Simulation summary

Task: estimate the PBE0 result for half-Heusler TiCoSb in F4̄3m (+0.8% (001) biaxial strain).
Answer: calculated E_gap 2.13 eV

Task: estimate the MS2 result for ordered Cd₀.₂Hg₀.₄Zn₀.₄S in R3m.
Answer: calculated E_gap 0.56 eV